Simulation summary

When the SiO₂(0.5 nm)/HfO₂(2.4 nm)/TiN heterostructure having 1 Al and 2 Zr in its capping plane, 3 atom(s) missing from its oxygen plane, 4 missing from its contact plane and 3 O incorporated in its second plane is calculated with PBEsol rigid separation, the ideal work of separation is 7.19 J m-2.